Calculated properties

## gaseous methanethiol (MeSH), S atom (bonded to H and C), isolated molecule
r2SCAN ΔSCF on r2SCAN+rVV10 geometries results
core-level S 2p3/2 binding energy (from the vacuum level, calibrated to one measured line): 169.46 eV
core-level S 2p3/2 binding-energy shift (relative to S bonded to 2 H in gaseous H2S): -0.74 eV
initial-state part of the S 2p3/2 shift (relative to S bonded to 2 H in gaseous H2S): -0.34 eV
final-state (screening) part of the S 2p3/2 shift (relative to S bonded to 2 H in gaseous H2S): -0.40 eV

## bare W(110), S atom (in FS; bonded to F, and to 3 W of the surface) of reacted SF6 (split into FS (on W) and 5 × F (on W)), coverage 0.88 per nm²
RPBE ΔSCF on r2SCAN+rVV10 geometries results
remark: its lab check passed, but had no case like this; other products may be lower
core-level S 2p3/2 binding energy (from the Fermi level, calibrated to one measured line): 162.75 eV

## clean (0001) surface of ruthenium, S atom (bonded to 3 O and C) of intact adsorbed MeSO3H, coverage 0.99 per nm²
r2SCAN ΔSCF on r2SCAN+rVV10 geometries results
remark: its lab check passed, but had no case like this; at best metastable, as a reacted form is lower
core-level S 2p3/2 binding energy (from the Fermi level, calibrated to one measured line): 169.27 eV

## clean NiSi(010) surface (indexed in Pnma with b as the shortest axis), S atom (bonded to O and 2 Cl, and to Si of the surface) of intact adsorbed SOCl2, coverage 0.89 per nm²
RPBE ΔSCF on r2SCAN+rVV10 geometries results
remark: its lab check passed, but had no case like this; the thin slab distorts; the surface is metastable, as it has a lower form; at best metastable, as a reacted form is lower
core-level S 2p3/2 binding energy (from the Fermi level, calibrated to one measured line): 163.97 eV